DFT results

Within DFT-r2SCAN, Nb4Fe5Zn (P4/mmm) is found to have a calculated electronic band gap of 0.00 eV.